First-principles data

Compound & Symmetry & System & Method & Result \\
\hline
AlNaTe₂ & I4/mcm, no. 140 & -1% equibiaxial strain in (001) & HSE06@PBE & calculated smallest direct gap 1.907 eV \\
InLaLi₂ & Fm3̄m, no. 225 & - & DFT (PBE) & volume 22.6 Å³/atom \\
L10 VIr & P4/mmm & - & DFT (r2SCAN) & lowest optical phonon at the zone centre (negative if imaginary) 175.7 cm⁻¹ \\
InGa₂As₂Bi & P3m1, no. 156 & lattice fixed to that of InGa₂As₂Sb & WC & calculated band gap 0.00 eV \\